an Ge atom dissolved interstitially in amorphous TiO2 (q = +4, average of the lowest-energy sites of the cells) was studied in r²SCAN (remark: a learned potential made the glass), where its net atomic charge of Ge from Bader analysis equals 2.56 e and its total spin magnetic moment equals 0.0 μ_B.